Computed values

PdAuNiSn₂ (P3m1) was studied in PBEsol, where its lowest optical phonon at the zone centre (negative if imaginary) equals 61.21 cm⁻¹.
Within HSE06, InSbS4 (I-4) is found to have a calculated band gap of 2.95 eV.
Within r2SCAN-L, KGeP (P3m1) is found to have a formation energy of -0.36 eV per atom.
IrCu₃Ag₂ (P-3m1) was studied in HSE06, where its formation energy equals 0.12 eV per atom.